DFT results

P2_1/c TaON(100) covered by Fm-3m SrSe(100) was studied in r2SCAN+rVV10 with HSE06 band edges, where its valence offset (film less substrate) equals 1.55 eV and its conduction offset (film less substrate) equals 1.41 eV.